vitreous GeS2, one Xe atom, static, min.-energy site, 1 cell, d(center–nearest atom) = 3.71 Å in pristine glass, min. contact d(Xe···S) = 3.74 Å; r²SCAN+rVV10 (remark: a learned potential made the glass); Bader effective charge of xenon 0.02 e; largest shift in position of a host atom 0.08 angstrom; deformation energy of the glass 0.00 eV